Simulation summary

Zr substituting for La in MgLa2SnO6 (space group R-3) (1 in 6) was studied in r²SCAN, where its total magnetic moment per cell equals 1 μB and its maximum local spin moment equals 0.319 μB.
The point defect Va_P^{×} (site 5 of 5) in Ga6AlP5As2 (space group Cm) (supercell of 42 atoms) was studied in PBEsol+D3(BJ), where its total magnetic moment per cell equals 0.907 μB and its maximum local spin moment equals 0.111 μB.
Within LDA, the point defect Zn_Bi in eulytite (bismuth orthosilicate) (1-in-8 replacement) (remark: doubtful: the moment doesn't fit the electron count, so bands are partly filled on this k-mesh) is found to have a total magnetic moment per cell of 0.553 μB and a maximum local spin moment of 0.031 μB.
Within AM05+U, Sb substituting for Ni (site 2 of 2) in alpha-NiMoO4 (space group C2/m) (1 in 4) is found to have a total magnetic moment per cell of 5 μB and a maximum local spin moment of 1.755 μB.
Within SOGGA11, the point defect Si_In (next to 3 P and 1 Sb) in In2Al4P3Sb3 (space group P3m1) (1-in-8 replacement) (remark: doubtful) is found to have a total magnetic moment per cell of 0.300 μB and a maximum local spin moment of 0.022 μB.
Within GGA-PBEsol, the point defect N_O (next to 1 Cd and 3 Zn) in ordered Cd0.2Zn0.8O (space group I-4) (1-in-15 replacement) is found to have a total magnetic moment per cell of 0.977 μB and a maximum local spin moment of 0.328 μB.
Within LDA, the point defect Re_Si (site 2 of 2) in silicon diselenide (space group P2_1/c) (1-in-8 replacement) is found to have a total magnetic moment per cell of 1.001 μB and a maximum local spin moment of 0.597 μB.
Neutral antisite vanadium on the Te sublattice in Cu3VS2Te2 (space group Cmm2) (supercell of 32 atoms) was studied in GGA-PBEsol, where its total magnetic moment per cell equals 4.998 μB and its maximum local spin moment equals 2.924 μB.